Simulation summary

Crystal  Space group  Functional  Bulk modulus B [GPa]
YbMgAg  Pnma, No. 62  DFT-r2SCAN  48